Simulation summary

compound & space group & system & theory & surface energy γ [J/m²] \\
\hline
In$_3$AsS$_3$ (010) surface & No. 8 & - & r2SCAN+rVV10 & 0.6 \\
HoRh$_3$Ge$_7$ (holmium rhodium germanide) & No. 167 & (11-26) slab & r2SCAN+rVV10 & 1.5 \\
SbAsTeSe$_2$ (01-18) surface & No. 160 & - & r2SCAN+rVV10 & 0.3 \\
orthorhombic LaInO3 & Pnma & (120) surface & r2SCAN meta-GGA & 1.3 \\
antimony selenobromide (SbSeBr) & No. 62 & (101) slab & r2SCAN+rVV10 & 0.2 \\
Ba$_2$ZnAs$_2$ (barium zinc arsenide) & No. 72 & (110) slab & r2SCAN meta-GGA & 0.5 \\
Ta-Mo compound TaMo$_4$ & No. 87 & (231) slab & r2SCAN meta-GGA & 3.3 \\
Sc3MgC4 & Immm & (101) surface & r2SCAN meta-GGA & 1.8 \\
Mn-Co-Sn compound Mn$_2$CoSn$_3$ & No. 65 & (041) slab & r2SCAN meta-GGA & 1.0 \\
RbSr$_2$BiO$_5$ (rubidium strontium bismuth oxide) & No. 71 & (100) slab & r2SCAN meta-GGA & 0.7 \\
ordered Hf$_{0.75}$Zr$_{0.25}$ (21-32) surface & No. 194 & - & r2SCAN meta-GGA & 2.1 \\
Sb$_2$O(SO$_4$)$_2$ (001) surface & No. 92 & - & r2SCAN meta-GGA & 0.1 \\
Cu$_2$ZnSiTe$_2$Se$_2$ (11-1) surface & No. 5 & - & r2SCAN meta-GGA & 0.4 \\
MnGe$_2$Se$_4$ (0001) surface & No. 166 & - & r2SCAN meta-GGA & 0.0 \\
MgZr(BO$_3$)$_2$ (01-12) surface & No. 148 & - & r2SCAN meta-GGA & 0.9 \\
Na$_3$HgF$_6$ (sodium mercury fluoride) & No. 146 & (0001) slab & r2SCAN+rVV10 & 0.5 \\
PbBAsO$_5$ (2-1-11) surface & No. 144 & - & r2SCAN meta-GGA & 0.6 \\
Zr-Mo-Al compound ZrMo$_2$Al$_4$ & No. 139 & (112) slab & r2SCAN meta-GGA & 2.1 \\
mitrofanovite Pt$_3$Te$_4$ (0001) surface & No. 166 & - & r2SCAN+rVV10 & 0.3 \\
K2PtSe2 & Immm & (011) surface & r2SCAN+rVV10 & 0.4 \\
Hf$_2$AlGe$_3$ (hafnium aluminum germanide) & No. 38 & (113) slab & r2SCAN meta-GGA & 1.5 \\
NaZr$_3$Te$_6$ (sodium zirconium telluride) & No. 164 & (0001) slab & r2SCAN meta-GGA & 0.1 \\
CaLaGa$_3$S$_7$ (calcium lanthanum gallium sulfide) & No. 35 & (131) slab & r2SCAN+rVV10 & 0.7 \\
Hf2Ni & I4/mcm & (310) surface, no spin & r2SCAN meta-GGA & 2.1 \\
Y$_2$SbTe (001) surface & No. 123 & - & r2SCAN meta-GGA & 0.5 \\
SrIn$_2$Se$_4$ (strontium indium selenide) & No. 70 & (131) slab & r2SCAN+rVV10 & 0.5 \\
Mg-Hf-Pd compound MgHfPd & No. 129 & (001) slab & r2SCAN meta-GGA & 0.8 \\
Sc$_4$GeN$_3$ (10-11) surface & No. 194 & - & r2SCAN meta-GGA & 1.7 \\
Dy$_2$CdTe$_4$ (dysprosium cadmium telluride) & No. 227 & (100) slab & r2SCAN+rVV10 & 0.5 \\
HgGaSbTe (01-18) surface & No. 160 & - & r2SCAN+rVV10 & 0.5 \\
BiSc2O2 & I4/mmm & (103) surface & r2SCAN+rVV10 & 1.0 \\
Ni4Ge3Si & P21/m & (011) surface, no spin & r2SCAN meta-GGA & 1.6 \\